Calculated properties

* indium gallium oxide (amorphous, 1 In per 2 Ga), Ga atom (bonded to 4 O; 3.93 Å from the defect) at interstitial H (charge -1; as H on metal; nearest metals Ga at 1.8 Å, In at 2.0 Å, In at 2.1 Å, Ga at 3.0 Å and Ga at 3.6 Å): HSE06 on r²SCAN geometries (remark: such values missed their lab check; a learned potential made the glass; usually not the lowest form at this charge) ⁷¹Ga quadrupolar coupling constant C_Q 23.2 MHz